Calculated properties

[DFT-r2SCAN] SmZrO2N (Pmn21): bulk modulus B0 = 189 GPa
[r2SCAN+U] BaMg6Al6Ti2O20 (R-3), neutral O vacancy, O-rich: E_form = 6.9 eV